Calculated properties

When Y vacancy in Gd2S3-type Y2O3 in Pnma (site 4c at 0.18 0.25 0.2) is calculated with r²SCAN with HSE06 band edges (remark: further charges may be stable), the number of unpaired electrons (q = +1) is 2, the number of unpaired electrons (q = -2) is 1 and the number of unpaired electrons (q = -3) is 0.00.

We ran DFT-r2SCAN on the (100) surface of orthorhombic B10CoY2 in Pbam (outermost layer B, subsurface Co and, on the other side, outermost layer B, subsurface B and YB2) and found that its mean specific surface energy is 2.74 J/m^2 and its average tensile surface stress (τ11 + τ22)/2 is 1.2 N/m.

We ran DFT-HSE06 on the divacancy (V_Si–V_Si) in c-Si and found that its (0/1+) defect level above the top of the valence band is 0.14 eV, its (0/1+) defect level below the bottom of the conduction band is 1.01 eV, its (1-/0) defect level above the top of the valence band is 0.81 eV, its (1-/0) defect level below the bottom of the conduction band is 0.33 eV, its (2-/1-) defect level above the top of the valence band is 0.94 eV and its (2-/1-) defect level below the bottom of the conduction band is 0.21 eV.

We ran DFT-HSE06 on the (101) surface of Hf2Pd2InBi in I-42d (ending in Pd over HfBi, Pd and HfIn, from the bulk band edges) and found that its ionisation energy is 4.1 eV.

When the (101) surface of Ba3CrO5 in I4/mcm (ending in half a plane of O over O and Ba, from the bulk band edges) is calculated with DFT-HSE06, the ionisation energy is 4.6 eV.

We ran DFT-HSE06 on the (001) surface of tetragonal Ga2SeSi in I-42d (outermost layer half a plane of Ga, subsurface SiSe, from the bulk band edges) and found that its ionisation energy is 5.2 eV.

We ran DFT-r2SCAN on the (001) surface of monoclinic P2Pt5 in C2/c (outermost layer Pt, subsurface Pt and P) and found that its surface relaxation Δz of the outer Pt atoms (relative to the slab center, outward positive) is -0.25 angstrom.

We ran DFT-r2SCAN on the (20-1) surface of monoclinic Bi2Ca2O2S3 in C2/m (outermost layer S, subsurface Bi, from the bulk band edges) and found that its electron affinity is 3.1 eV.